{"compound": "the reactant complex of the gas-phase ligand exchange SiF4 + Si(CH3)3(N(CH3)2) → SiF3N(CH3)2 + SiF(CH3)3", "system": "singlet", "method": "ωB97X-D3(BJ)", "Si–F distance (bond broken in the reaction) [angstrom]": 1.61, "Si-F Mayer bond order (bond broken by the reaction)": 1.03, "Si–N distance (bond broken in the reaction) [angstrom]": 1.84, "Si-N Mayer bond order (bond broken by the reaction)": 0.81, "Si–N distance (bond formed in the reaction) [angstrom]": 2.08, "Si–N Mayer BO (bond made in the reaction)": 0.62}
{"compound": "wurtzite GaN", "system": "pair made of Mn on the Ga site and Li on the Ga site (Mn_Ga–Li_Ga), charge +1, spin 1/2, about Cs symmetry, nucleus: Ga with 4 N at 1.92 to 1.96 Å, 6.12 Å from the atom with the most spin, mean of 2 alike", "method": "r2SCAN on HSE06 geometries", "remark": "the ground state is unsure; may not be the lowest state of this charge; may be spin-contaminated; the isotropic part lacks core polarization; in a test radical the isotropic part was over 25% off the all-electron value", "A_iso(⁶⁹Ga) [MHz]": 93.2, "⁶⁹Ga anisotropic hyperfine parameter b (A∥ = a + 2b) [MHz]": 0.15}
{"compound": "cubic Y2O3", "space_group": "Ia-3", "system": "Zr on Y's site next to a vacancy of Y, charge -1, spin 1/2, on the Y site with 6 O at a mean 2.28 Å and the Y site with 6 O at a mean 2.28 Å, about C1 symmetry, nucleus: Zr with 6 O at 1.98 to 2.28 Å, part of the defect, 5.71 Å from the atom with the most spin", "method": "HSE06", "remark": "this charge is never the stable one; the isotropic part lacks core polarization", "⁹¹Zr anisotropic hyperfine coupling constant b (A∥ = a + 2b) [MHz]": -0.04}
{"compound": "β-Si3N4", "space_group": "P6_3/m, hexagonal", "system": "pair made of a Si antisite on the N site and Mg on the Si site (Si_N–Mg_Si), 3-fold Si-coordinated N site, mean distance 1.73 Å, total magnetic moment 0 μB for q = +1 and 1 μB for q = 0", "method": "r2SCAN", "remark": "such energies were too low in their lab check", "Eem^vert (e⁻ capture, initial q = +1) [eV]": 1.65, "optical ionization energy (vertical) for electron detrapping from charge 0 [eV]": 3.49, "vertical optical emission energy, defect to valence band, charge 0 before capture [eV]": 1.50, "vertical excitation energy from the VBM to the defect level, initial charge state +1 [eV]": 3.34}
{"compound": "a-SiO2 terminated by OH at an areal density of 4.1 nm⁻²", "system": "band of the bend of OH bonded to Si (one mode per cell) at the reacting site after the step O-H* + O-SiMe2(NMe2)* → (O)2SiMe2* + HNMe2 (earlier: SiMe2(NMe2)2 binds at O-H and loses NMe2 as HNMe2), computational cell 1.5 nm² in area", "method": "r2SCAN+rVV10", "remark": "one small patch, and a learned potential made the glass; the product may have lower forms", "relative contribution of the named vibration to the band [%]": 62}
{"compound": "monoclinic ZrO2", "space_group": "P2_1/c, monoclinic", "system": "pair made of Si on the Zr site and Si on the Zr site (Si_Zr–Si_Zr), charge 0, atom: Si with 6 O at 1.76 to 1.88 Å, part of the defect", "method": "PBEsol ΔSCF on r2SCAN geometries", "remark": "such values missed their lab check; the frozen core may make Si's shifts 10 to 20% too large", "Si 2p core-level binding energy shift relative to substitutional Si on the Zr site in charge state 0 [eV]": 0.17}
{"compound": "amorphous Ga-Zn oxide (Ga:Zn = 1:2)", "system": "O atom (bonded to 1 Ga and 3 Zn at 1.89 to 2.01 Å), defect-free, quenched sample 5", "method": "HSE06 on r2SCAN geometries", "remark": "such values missed their lab check; a learned potential made the glass", "¹⁷O NMR quadrupolar coupling parameter C_Q [MHz]": -2.40}
{"compound": "reaction SiH4* → SiH3* + H* on Si-terminated tetragonal MoSi2(112) precovered with 3.6 (Cp) per nm²", "system": "slab area 1.65 × 10⁻¹⁴ cm² per cell", "method": "RPBE//rev-vdW-DF2", "remark": "the barrier may be too high, as the path starts above the reactants' lowest state; the layer rearranges into a higher form than its reference, and a lower one may exist; the search may have missed a lower arrangement of the layer; the reactant is unbound in this method, so this means little", "forward activation barrier from the adsorbed reactant [eV]": 1.43}
{"compound": "step CH3OH* + O* → CH3O* + OH* on Ru(0001) with a preadsorbed O coverage of 9.8 nm⁻²", "system": "slab area 1.02 × 10⁻¹⁴ cm² per cell", "method": "r2SCAN+rVV10//rev-vdW-DF2", "remark": "the same calculation in rev-vdW-DF2 missed its lab check on clean surfaces' barriers", "ETS − EIS, with the reactants adsorbed separately as the initial state [eV]": 0.39, "reverse barrier referenced to the products adsorbed separately [eV]": 0.13, "ΔΔE_TS (covered − clean, each vs. gas phase) [eV]": 0.35}
{"compound": "Ga2O3 in the amorphous state", "system": "Ga atom (bonded to 5 O at 1.90 to 1.93 Å), pristine structure from quench run 7", "method": "HSE06 on r2SCAN geometries", "remark": "such values missed their lab check; a learned potential made the glass", "gallium-71 quadrupolar coupling C_Q [MHz]": -16.1}
{"compound": "reactant complex of the gas-phase abstraction Mo((CH3)3CN)2Cl2 + CH3 → Mo(CH3C(CH2)(CH3)N)((CH3)3CN)Cl2 + CH4", "system": "total electron spin 1/2", "method": "ωB97X-D3(BJ)", "C–H distance (bond broken in the reaction) [angstrom]": 1.10, "C-H Mayer bond order (bond broken by the reaction)": 0.97, "C–H distance (bond formed in the reaction) [angstrom]": 4.00, "C–H Mayer BO (bond made in the reaction)": 0.00}
{"compound": "antiferrodistortive SrTiO3", "system": "pair made of an O monovacancy and Mg on the Ti site (V_O–Mg_Ti), charge +1, spin 1/2, on the O site with 4 Sr and 2 Ti at a mean 2.49 Å, about C1 symmetry, nucleus: O with 2 Ti at 1.87 to 2.07 Å and 3 Sr at 2.60 to 3.04 Å, 2.69 Å from the atom with the most spin", "method": "PBEsol on HSE06 geometries", "remark": "this charge is never the stable one; some of the distortion may be the host's own", "isotropic hyperfine interaction with the oxygen-17 nucleus [MHz]": -1.27, "electron–nuclear dipolar coupling constant T for ¹⁷O (A∥ = A_iso + 2T) [MHz]": -5.33, "CQ(¹⁷O) [MHz]": -0.89, "Voronoi spin population of the atom [electrons]": 0.032}
{"compound": "zinc-blende SiGe", "space_group": "F-43m", "system": "Se on Si's site, an ordered alloy, charge +1, spin 1/2, about Td symmetry, nucleus: Ge with 3 Si at 2.38 to 2.39 Å and 1 Se at 2.60 Å, with the most spin, mean of 4 alike", "method": "HSE06", "remark": "the isotropic part lacks core polarization", "principal HFCC A(⁷³Ge), smallest in magnitude [MHz]": -7.48, "germanium-73 hyperfine tensor eigenvalue with the middle absolute value [MHz]": -7.48, "principal ⁷³Ge HFCC of greatest magnitude [MHz]": -26.4}
{"compound": "monoclinic HfO2", "space_group": "P2_1/c, monoclinic", "system": "pair made of Zr on the Hf site and C on the O site (Zr_Hf–C_O), charge +3, spin 1/2, on the O site with 3 Hf at a mean 2.08 Å, about C1 symmetry, nucleus: Hf with 7 O at 2.07 to 2.20 Å, 2.91 Å from the atom with the most spin", "method": "HSE06", "remark": "the isotropic part lacks core polarization", "¹⁷⁷Hf A-tensor eigenvalue of smallest magnitude [MHz]": 13.1, "¹⁷⁷Hf principal hyperfine coupling constant (middle by magnitude) [MHz]": 13.2, "hafnium-177 hyperfine interaction tensor eigenvalue farthest from zero [MHz]": 18.4}
{"compound": "gas-phase reaction of Rh(CH2CHCH2)(CO)2 with SiHCl3 giving the oxidative-addition product RhH(CH2CHCH2)(SiCl3)(CO)2", "method": "ωB97X-D3(BJ)", "remark": "a species has a lower, rearranged form", "Hirshfeld charge on Rh in the product [e]": 0.23}
{"compound": "O vacancy with added H and F near the interface of monoclinic HfO2(001) on amorphous SiO2", "system": "located in the monoclinic-phase HfO2, 0.2 Å off interface #1", "method": "r2SCAN", "remark": "one site in one model; one charge is only metastable; includes a wider rearrangement of the stack; the same calculation in HSE06 missed its lab check", "ε(0/-1) − E_VBM (monoclinic HfO2) [eV]": 4.69}